Computed values

Crystal	Symmetry	System	Method	Remark	Result
Rb₂Li₂ZnCdSe₄	C222	-	GGA-PBEsol	-	bulk modulus 26 GPa
ZrIrPt2	P4/mmm	neutral N interstitial, 32-atom cell	r²SCAN+rVV10	-	density of states within about 0.4 eV of the Fermi level 0.465 states/eV per atom
Au₆Ag₅Ge	Immm	neutral Ag_Au defect (next to 6 Ag, 4 Au and 2 Ge), 36-atom host supercell, chemical potentials taken from the elemental phases	r²SCAN	-	defect formation energy 0.03 eV
Co₅Ge₃	P6₃/mcm	Al_Ge defect, 1 of 12 replaced	PET-OMat-S (machine-learned potential)	-	substitution energy -0.41 eV
AgNi₂GaF₈	Cmmm	neutral V_F defect (2-fold site), 24-atom host supercell	r²SCAN50	-	theoretical gap between filled and empty levels 3.983 eV; net spin moment of the cell 7 μB; largest spin moment on one atom 1.873 μB
Nb₄Ru₅Zn	P4/mmm	(110) slab, slab thickness = 8.9 Å	GGA-PBEsol	-	work function 4.56 eV
Pt₈Ag	I4/mmm	(100) slab, slab thickness = 5.0 Å	EAM (force field)	-	surface energy 2.32 J/m2
Mn₂FeAs	F4̄3m	(110) slab, slab thickness = 6.0 Å	r²SCAN	doubtful: it includes the strain energy of another functional's geometry	surface energy 1.54 J/m2
TlCuSe	P4/nmm	neutral Se_Tl defect, 24-atom host supercell	r²SCAN+rVV10	doubtful	net spin moment of the cell 0.442 μB; largest spin moment on one atom 0.039 μB
Cr₂Ti₃Hf₂N₇	R3m	C_N defect (site 2 of 7), 4.76% C-doped	GGA-PBEsol	-	density of states within about 0.4 eV of the Fermi level 0.373 states/eV per atom; spin polarisation near the Fermi level -1.60 %; net spin moment of the cell 12.81 μB; largest spin moment on one atom 2.033 μB
SrLa₂AlO	P2/m	B_O defect, 1 of 6 replaced	r²SCAN	-	substitution energy 7.24 eV
Ti₂TaCo₃	Imma	(001) slab, slab thickness = 11.8 Å	HSE	-	density of states within about 0.2 eV of the Fermi level 0.421 states/eV per atom
Ag₂Al	P2₁/m	(010) slab, slab thickness = 10.4 Å	DFT-LDA	doubtful: it includes the strain energy of another functional's geometry	surface energy 1.23 J/m2
Ca2Pd3Ag	P63/mmc	-	TPSS	-	density of states within about 0.4 eV of the Fermi level 0.414 states/eV per atom
Zr2ZnAl	I4/mmm	(100) surface, 6.4 Å film	r²SCAN	-	theoretical band gap 0.00 eV
Cs₂ZnP₂Se₆	P1̄	I_Se defect (site 1 of 6), 1 of 24 replaced	r²SCAN	-	net spin moment of the cell 1.002 μB; largest spin moment on one atom 0.202 μB